First-principles data

GGA-PBEsol gives CrFe4 (space group C2/m) (+1.2% uniaxial strain along [001]) (remark: doubtful) a magnetic moment per atom of 1.6 μ_B/atom.